Simulation summary

Calculations on Fe5CoB2 [I-4m2] with DFT-r2SCAN yield a theoretical band-gap energy of 0.00 eV. Calculations on CoMn5N4 [P4/mmm] with DFT-r2SCAN yield a maximum local moment m_max of 3.40 μB, a μ_0M_s of 0.22 T, an abs((N_↑ − N_↓)/(N_↑ + N_↓)) at E_F of 5 % and an energy gain of the FM state over the most stable alternative spin configuration of -152 meV per magnetic atom. With the Bethe-Salpeter equation (on r2SCAN's bands), we obtain for TlPF6 (thallium hexafluorophosphate) [Pa-3] an E_b^BSE (lowest singlet exciton) of 1.486 eV, an energy of the first bright exciton relative to the lowest singlet exciton of 0.000 meV, an energy difference ΔE between the first non-dark singlet state and the lowest singlet state of 0.000 meV, a total oscillator strength f_tot of the first bright exciton of 19.41 per nm³, an oscillator strength of the first bright exciton along its strongest polarization direction of 19.4 per nm³ and an energy of the lowest singlet exciton relative to the lowest triplet of 1848.5 meV. With DFT-HSE06, we obtain for NdAsSe [Pnma] (remark: 4f levels left out) a theoretical band-gap energy of 0.53 eV. With anisotropic Eliashberg theory in r2SCAN, we obtain for LiSc2O3 [C2/m] (spin-orbit: if heavy) a T_c (anisotropic Eliashberg, r2SCAN, any SOC correction included) of 13.8 K. Calculations on Nb4C3Cl2 [P-3m1] (spin-orbit: if heavy) with r2SCAN with the coupling to phonons yield a r2SCAN electronic specific heat coefficient γ, including any spin-orbit correction of 12.09 mJ/(mol K²). With DFT-HSE06, we obtain for CaGeTe2 [R-3m] a theoretical band-gap energy of 2.08 eV. Calculations on Gd2Cu2O5 [Pbam] with DFT-r2SCAN yield a bulk modulus of 146 GPa.